{"formula": "amorphous LaAlO3", "case": "one He atom", "xc": "rev-vdW-DF2 on r²SCAN+rVV10 geometries", "remark": "not checked against measurements; a learned potential made the glass; in some cells the top is approximate, as no saddle converged, or a lower site may be missing", "activation energy for diffusion, from the most stable site to the top of the easiest path through the glass (median of 5 cells) [eV]": 0.95}
{"formula": "WO3 glass", "case": "one N2 molecule", "xc": "PBE0-D3(BJ) on r²SCAN+rVV10 geometries", "remark": "not checked against measurements; a learned potential made the glass; its cells are open ones, with large voids; in some cells the gas only turns or shifts at the saddle, or a lower path may be missing, or the top is approximate, as no saddle converged, or what the saddle joins is unconfirmed, or counted from a lower form of the glass, or the barrier is only a lower bound for its path", "activation energy for diffusion, from the most stable site to the top of the easiest path through the glass (median of 3 cells) [eV]": 0.12}
{"formula": "HfAl2O5 glass", "case": "one Ar atom", "xc": "r²SCAN on r²SCAN+rVV10 geometries", "remark": "not checked against measurements; a learned potential made the glass; in some cells counted from a lower form of the glass, or the top is approximate, as no saddle converged, or one of the path's saddles is unconfirmed, so the barrier may be too low, or a lower path may be missing", "activation energy for diffusion, from the most stable site to the top of the easiest path through the glass (median of 5 cells) [eV]": 3.78}
{"formula": "GeSe2 glass", "case": "one CH4 molecule, one amorphous cell, at the diffusion path's bottleneck, nearest atom 1.84 Å from its center in the gas-free matrix, minimum penetrant–matrix distance H–Se 2.52 Å", "xc": "r²SCAN on r²SCAN+rVV10 geometries", "remark": "not checked against measurements; a learned potential made the glass; the gas only turns or shifts at the saddle; the barrier is only a lower bound for its path; a lower path may be missing; counted from a lower form of the glass", "migration barrier from the lowest-energy site to the highest saddle point on the most favorable path through the glass [eV]": 1.27}
{"formula": "amorphous MgAl2O4", "case": "one N2 molecule, at one cell's bottleneck, in a ring of 3 Al, 2 Mg and 5 O atoms, centred 1.63 Å from the nearest atom of the undisturbed glass, closest contact N to O 2.28 Å", "xc": "r²SCAN on r²SCAN+rVV10 geometries", "remark": "not checked against measurements; a learned potential made the glass; bonds of the glass change; a lower path may be missing; the gas is partly an ion, which semilocal DFT favours", "migration barrier from the lowest-energy site to the highest saddle point on the most favorable path through the glass [eV]": 2.90}
{"formula": "amorphous La2Si2O7", "case": "one H2O molecule, at one cell's bottleneck, in a ring of 2 La, 3 Si and 5 O atoms, centred 1.29 Å from the nearest atom of the undisturbed glass, closest contact H to O 1.82 Å", "xc": "PBE0-D3(BJ) on r²SCAN+rVV10 geometries", "remark": "not checked against measurements; a learned potential made the glass; bonds of the glass change; for the intact gas, which may also react with the glass; a lower path may be missing; counted from a lower form of the glass", "migration barrier from the lowest-energy site to the highest saddle point on the most favorable path through the glass [eV]": 2.09}